DFT results

crystal; space group; case; method; density of states within about 0.4 eV of the Fermi level [states/eV per atom]; spin polarisation near the Fermi level [%]; net spin moment of the cell [μB]; largest spin moment on one atom [μB]
Zn3Pd2Ti; P4mm; neutral Zn antisite on the Pd site (ZnPd) (next to 4 Pd, 4 Ti and 6 Zn), 24-atom cell; r²SCAN; 0.460; 8.83; 3.072; 0.620